Computed values

- Zn4Se2TeS (space group I-42m), neutral Ar interstitial, 32-atom cell, from the pure elements: PBEsol defect formation energy 3.67 eV
- (10-10)-oriented SnAuLi surface (space group P6<sub>3</sub>/mmc, No. 194), slab thickness = 12.3 Å: PBE mean distance to the nearest neighbour 2.823 Å, distance between the film's outermost nuclei 11.06 Å, shortest distance between two atoms 2.678 Å